monoclinic KTaP2O8 (C2/m); r²SCAN+rVV10; volume per atom: 14.4 Å^3/atom
monoclinic BaTlNaO3 (C2/c); r2SCAN meta-GGA; crystal density: 7.02 g/cm3; energy relative to competing phases: -1 meV atom⁻¹; cohesive energy (E_coh): 4.02 eV per atom
GdBiSe3 (R3m); r2SCAN meta-GGA; largest atom-resolved magnetic moment: 6.99 μ_B; magnetisation μ_0M: 0.00 T; energy change from FM to the most stable non-FM ordering: -1 meV per magnetic atom
monoclinic Zr8O3N (C2/m), (100) slab; r2SCAN meta-GGA; surface energy per unit area: 1.81 J/m2
tetragonal Cu9SrGe4 (I4/mcm); r2SCAN meta-GGA; shear modulus: 60 GPa; E: 153 GPa
monoclinic AuLa4Br5 (C2/m); r²SCAN+rVV10; compression modulus: 21 GPa
monoclinic Pt2Ca5 (C2/c); r2SCAN meta-GGA; shear modulus: 18 GPa; E: 48 GPa
tetragonal Mg2TeSe (I-42d); r²SCAN+rVV10; compression modulus: 44 GPa
CsCl-type nickel monosilicide, (110) slab; RPA, on RPBE's structures; H adsorption energy (RPA): 0.18 eV; CO adsorption energy E_ads calculated within the random-phase approximation (RPA): -0.18 eV; RPA adsorption energy of H relative to that of CO: 0.36 eV
trigonal Ga2Mg2Se3S2 (P-3m1); r²SCAN+rVV10; ΔH_f: -1.14 eV per atom
monoclinic Zn3TeS2 (Cc); a search for surface states (r²SCAN+rVV10) (remark: may differ on a face or cut of like energy); calculated extent of unoccupied surface states into the band gap: 0.00 eV; calculated extent of occupied surface states into the band gap: 0.00 eV; calculated energy range of the band gap covered by surface states: 0.00 eV
monoclinic OsZr3Ca8O16 (C2/m); r2SCAN meta-GGA; ΔH_f: -3.20 eV per atom
orthorhombic Pr3SiS2 (Immm), (103) slab; r²SCAN+rVV10; vacuum work function: 2.98 eV
trigonal AlSc2H2 (P-3m1); r2SCAN meta-GGA; crystal density: 2.82 g/cm3; energy relative to competing phases: 109 meV atom⁻¹; cohesive energy (E_coh): 3.80 eV per atom; density of states at the Fermi energy: 0.31 per eV per atom
hexagonal SnNb (P63/mmc), (10-10) slab; r2SCAN meta-GGA; surface energy per unit area: 1.27 J/m2
double perovskite NbAlCa2O6; HSE06 hybrid DFT; calculated smallest direct gap: 5.19 eV; calculated SOC-corrected band gap: 5.11 eV
Mn3Fe4 (I4/mmm); r2SCAN meta-GGA; ΔH_f: 0.06 eV per atom
TcNi2 (Immm), (012) surface, no spin; r2SCAN meta-GGA; vacuum work function: 5.14 eV
triclinic Ti8Al7SbN16 (P-1); r2SCAN meta-GGA; calculated energy band gap: 0.00 eV
tetragonal MoGa2O6 (P42/mnm), B in an interstitial position; r2SCAN meta-GGA (remark: may include the filling of a band); E_b of one added B atom: 3.70 eV
CuAlTe2 (I-42d); HSEsol; volume per atom: 26.8 Å^3/atom
Gd2Os3B5 (C2); r2SCAN meta-GGA (remark: the magnetic order is undecided); net magnetization: 0.00 μB per atom
tetragonal Cu7Pd6 (I4/mmm); r2SCAN meta-GGA; ΔH_f: -0.12 eV per atom
tetragonal Zr3GeO8 (I-42m); the study of doping limits (r²SCAN, against HSE06's band edges); n-type doping limit (E_CBM − E_F): 1.30 eV; Fermi-level limit for hole doping, measured upward from the top of the valence band: 1.55 eV
alpha-AuTi; r2SCAN meta-GGA; shear modulus: 68 GPa; E: 179 GPa
tetragonal Zr4UN5 (I4/m); r2SCAN meta-GGA; ΔH_f: -1.86 eV per atom
rhombohedral Mg2Ge3O8 (R-3m); r2SCAN meta-GGA; shear modulus: 61 GPa; E: 160 GPa
orthorhombic Rb2Te3 (Pnma); HSE06 hybrid DFT; calculated energy band gap: 1.38 eV
tetragonal ZrHf2GeO8 (I-42m); r2SCAN meta-GGA; compression modulus: 224 GPa
rhombohedral YKTe2 (R-3m); r²SCAN+rVV10; compression modulus: 32 GPa
monoclinic AlMg11Ca (C2/m); revTPSS; crystal density: 1.82 g/cm3; density of states at the Fermi energy: 0.42 per eV per atom
Na3LiHf2S6 (C2/m); HSE06 hybrid DFT; ΔH_f: -1.63 eV per atom